Calculated properties

wurtzite GaN (space group P63mc), Mn on Ga's site, charge +2, spin 1, about C3v symmetry, nucleus: Ga with 4 N at 1.94 to 1.97 Å, 6.08 Å from the atom with the most spin, mean of 6 alike by HSE06 → nuclear quadrupole coupling constant (NQCC) of gallium-69 6.79 MHz, ηQ 0.10, N↑ − N↓ in the atom's Voronoi cell 0.000 electrons